Relaxed structures from a DFT study of interstitial H at the Σ3 (112)[1-10] symmetric tilt grain boundary in diamond-cubic Si

They can include metastable forms and reference structures, such as a clean host or a free molecule. Learned potentials proposed many of the starting structures, and made any amorphous part.

A periodic cell (HSi224, charge -1), relaxed in r2SCAN:
225
Lattice="11.549 9.4297 0 -3.8497 9.4297 0 0 0 31.8957" pbc="T T T"
Si 0.849 10.247 0.065
Si 8.548 10.247 0.064
Si -2.788 10.251 0.068
Si 4.912 10.251 0.068
Si 2.878 11.467 0.427
Si 10.577 11.468 0.426
Si -0.968 11.704 0.478
Si 6.732 11.704 0.478
Si 0.886 6.321 1.663
Si 4.872 6.322 1.66
Si -2.196 8.618 1.704
Si 0.259 8.62 1.713
Si 5.505 8.618 1.704
Si 7.959 8.62 1.713
Si 4.736 15.751 1.664
Si 8.721 15.752 1.66
Si -0.973 2.996 2.654
Si 2.882 3.183 2.676
Si 2.881 5.582 2.721
Si 2.877 12.426 2.655
Si 6.732 12.613 2.675
Si 6.731 15.012 2.722
Si -0.973 5.378 2.762
Si 2.877 14.807 2.762
Si 0.98 2.339 3.797
Si -2.817 9.413 3.848
Si 4.883 9.413 3.847
Si 0.928 11.768 3.81
Si 4.832 11.769 3.797
Si 8.627 11.768 3.811
Si 0.871 9.411 3.87
Si 8.571 9.411 3.87
Si 2.888 8.64 4.889
Si 6.737 18.07 4.892
Si -0.975 6.227 4.978
Si 6.725 6.227 4.978
Si 2.882 6.282 4.964
Si 6.733 15.713 4.965
Si -0.986 8.598 5.068
Si 6.715 8.598 5.068
Si 0.959 3.125 6.008
Si 0.95 12.548 6.027
Si 8.65 12.549 6.028
Si 4.811 12.554 6.007
Si 0.963 5.477 6.078
Si 4.794 5.473 6.091
Si 4.814 14.907 6.078
Si 8.644 14.904 6.093
Si -0.98 11.759 7.124
Si 2.891 11.776 7.113
Si 6.72 11.759 7.126
Si 10.589 11.777 7.118
Si 2.902 9.415 7.153
Si 10.6 9.415 7.158
Si -0.99 9.398 7.27
Si 6.711 9.398 7.269
Si 0.962 6.265 8.3
Si 4.797 6.252 8.321
Si 0.982 8.616 8.277
Si 8.679 8.615 8.284
Si 4.813 15.694 8.3
Si 8.65 15.683 8.323
Si -2.918 8.604 8.385
Si 4.783 8.602 8.378
Si -0.952 3.137 9.325
Si 2.865 3.128 9.327
Si 2.898 12.564 9.32
Si 6.717 12.557 9.331
Si -0.959 5.504 9.44
Si 2.869 5.493 9.447
Si 2.891 14.932 9.433
Si 6.722 14.923 9.447
Si 0.961 11.751 10.348
Si 0.954 2.283 10.405
Si 4.803 11.706 10.4
Si 8.661 11.749 10.356
Si 0.976 9.407 10.483
Si 8.676 9.407 10.493
Si -2.904 9.38 10.648
Si 4.794 9.372 10.642
Si -0.933 6.31 11.684
Si 2.841 6.3 11.688
Si 6.763 6.309 11.676
Si -0.889 8.677 11.734
Si 6.807 8.672 11.739
Si 6.702 15.73 11.69
Si 2.811 8.664 11.765
Si 10.51 8.665 11.776
Si 0.961 12.646 12.471
Si 8.667 12.627 12.489
Si 0.96 3.021 12.589
Si 4.801 12.44 12.586
Si 0.949 5.377 12.748
Si 4.808 5.531 12.701
Si 4.803 14.801 12.723
Si 8.661 14.948 12.709
Si 2.969 2.449 13.687
Si 2.798 11.861 13.701
Si 6.806 11.866 13.7
Si 10.515 11.854 13.716
Si -0.25 9.603 13.868
Si 2.187 9.567 13.912
Si 7.414 9.576 13.904
Si 9.879 9.57 13.927
Si 0.953 5.335 15.094
Si 4.79 5.439 15.053
Si 4.794 14.713 15.061
Si 8.66 14.853 15.061
Si -0.998 4.036 15.455
Si 2.907 4.038 15.455
Si 2.823 13.466 15.452
Si 6.771 13.464 15.457
H -2.406 10.078 15.666
Si -1.271 9.015 15.93
Si 2.695 8.563 16.023
Si 6.798 8.617 16.013
Si 10.447 8.589 16.025
Si 8.616 7.166 16.425
Si 0.764 7.253 16.403
Si -2.926 7.369 16.392
Si 4.762 7.409 16.369
Si -1.036 3.105 17.604
Si 2.943 3.143 17.625
Si 2.163 10.241 17.638
Si 9.866 10.242 17.64
Si 2.797 12.541 17.605
Si 6.788 12.543 17.613
Si 7.411 10.245 17.657
Si -0.274 10.287 17.663
Si 0.938 6.275 18.566
Si 4.795 6.457 18.598
Si 4.786 15.686 18.621
Si 8.652 15.854 18.609
Si 0.945 3.88 18.665
Si 4.801 4.083 18.705
Si 4.789 13.286 18.661
Si 8.654 13.479 18.706
Si -0.941 7.099 19.744
Si 2.827 7.097 19.726
Si 6.695 16.524 19.738
Si 6.743 7.107 19.754
Si -0.898 9.459 19.801
Si 2.788 9.454 19.785
Si 6.803 9.461 19.817
Si 10.492 9.451 19.787
Si 0.94 0.802 20.826
Si 4.782 10.228 20.831
Si 0.942 3.161 20.9
Si 0.95 12.646 20.915
Si 4.791 12.586 20.905
Si 8.653 12.637 20.921
Si 0.956 10.274 21.002
Si 8.663 10.269 21.01
Si 2.863 6.319 21.941
Si 6.715 15.745 21.95
Si -0.967 3.971 22.029
Si 2.861 3.966 22.014
Si -0.976 6.328 21.963
Si 6.722 6.323 21.97
Si 2.879 13.397 22.03
Si 6.712 13.392 22.015
Si 0.955 7.113 23.062
Si 4.781 7.094 23.055
Si 8.654 7.109 23.066
Si -2.924 9.457 23.093
Si 4.774 9.456 23.098
Si 8.636 16.525 23.056
Si 0.966 9.474 23.205
Si 8.666 9.469 23.211
Si 2.865 3.178 24.235
Si -1.002 10.257 24.22
Si 6.697 10.255 24.222
Si 6.715 12.606 24.237
Si -0.972 3.19 24.257
Si 2.893 10.269 24.321
Si 10.594 10.269 24.32
Si 2.878 12.619 24.259
Si 0.962 6.314 25.266
Si 4.78 6.308 25.264
Si 4.811 15.742 25.27
Si 8.63 15.738 25.264
Si 0.957 3.948 25.382
Si 4.786 3.94 25.372
Si 4.807 13.376 25.384
Si 8.636 13.37 25.372
Si -0.98 7.124 26.291
Si 6.718 7.123 26.293
Si 2.873 7.164 26.342
Si 6.723 16.593 26.342
Si -0.994 9.467 26.429
Si 6.705 9.466 26.431
Si 2.882 9.496 26.585
Si 10.582 9.497 26.585
Si 0.981 3.139 27.622
Si 0.916 12.567 27.616
Si 4.83 12.568 27.624
Si 8.616 12.567 27.616
Si -2.831 10.204 27.709
Si 0.871 10.202 27.684
Si 4.868 10.203 27.71
Si 8.571 10.202 27.684
Si -0.977 6.24 28.42
Si 6.722 6.239 28.421
Si 2.875 6.429 28.526
Si 6.724 15.859 28.526
Si -0.977 3.92 28.641
Si 2.872 13.349 28.642
Si 2.875 4.069 28.664
Si 6.725 13.498 28.664
Si -2.822 7.001 29.65
Si 0.872 7 29.648
Si 8.572 6.999 29.648
Si 4.877 7.001 29.651
Si 0.26 9.29 29.847
Si 7.96 9.29 29.847
Si -2.205 9.29 29.856
Si 5.495 9.29 29.856
Si -0.973 3.998 30.992
Si 2.877 4.151 31.001
Si 2.876 13.427 30.992
Si 6.727 13.581 31.001
Si 0.905 5.4 31.405
Si 4.848 5.399 31.404
Si 4.755 14.829 31.405
Si 8.697 14.829 31.404
